Computed values

[r2SCAN+rVV10] C8H10N4O4S (No. 2): electron band mass = 4.40 m0
[r²SCAN] Ti12In3Sb (No. 47): volume = 18.0 A^3/atom
[r²SCAN] YbZn13 (No. 226): K0 = 90 GPa
[r²SCAN] Ba3Pd2Sn4 (No. 12): average partial charge on barium by Bader partitioning = 1.30 e, average partial charge on palladium by Bader partitioning = -0.93 e, average partial charge on tin by Bader partitioning = -0.51 e